{"compound": "amorphous Al₂O₃ with 7.2×10¹⁴ OH/cm²", "system": "reaction O-H* + MoO2Br2 → O-MoO2Br* + HBr at a full inhibitor layer of acetylacetone (enol) (bound by Hacac + OH* → C5H7O2* + H2O; 3.6 per nm²), less one molecule per cell,, 1.11 nm² cell, gas at 10 Pa", "method": "transition-state theory on ωB97M-V//r2SCAN+rVV10", "remark": "not checked against measurements; an unconfirmed saddle; one patch of a glass that a learned potential made; the slab has a lower form; with estimated vibrations", "Arrhenius activation energy of the reaction from the adsorbed state at 400 °C [eV]": 0.53, "log10 of the first-order rate constant for reaction of the adsorbed species, in s⁻¹, at 400 °C": 9.3, "log10 of the backward rate constant (s⁻¹) at 400 °C": 11.9, "log10 of the reactive sticking probability at 400 °C": -0.1}
{"compound": "clean W(110) vs. amorphous SiO₂ with 4.1 OH/nm²", "system": "initial uptake of bis(acetylacetonato)dicarbonylruthenium with no inhibitor, precursor at 10 Pa", "method": "transition-state theory on optB88-vdW//r2SCAN+rVV10 (no better than guessing on published processes)", "remark": "r2SCAN+rVV10 missed its lab check on sticking probabilities; first steps on ideal surfaces, not a film's selectivity; one patch of a glass that a learned potential made; the slab has a lower form; this approach missed its lab check on selectivity; uptake on SiO2 is rough; uptake on W(110) may be too high", "log10 of the W(110)/SiO₂ uptake rate ratio at 250 °C": 9.8, "log10 of the W(110)/SiO₂ uptake rate ratio at 350 °C": 8.8}
{"compound": "gaseous Mg(C7H17N)(C5H5)2 (C7H17N has SMILES CC(C)C(N)C(C)C)", "system": "from the crystal with space group C2/c, 4 formula units per primitive cell", "method": "rev-vdW-DF2", "molecular dipole moment [D]": 5.02, "mean Mg-C bond length [Å]": 2.449, "mean Mg-N bond length [Å]": 2.127}
{"compound": "gas-phase reaction TiH(NMe2)3 → Ti(NMe2)3 + H", "method": "a collision-limit estimate on PBE0-D3(BJ)", "remark": "not checked against measurements", "upper limit of log10 k∞ (k∞ in s⁻¹) at 200 °C": -13.2, "upper limit of log10 k∞ (k∞ in s⁻¹) at 300 °C": -8.0, "upper limit of log10 k∞ (k∞ in s⁻¹) at 400 °C": -4.3}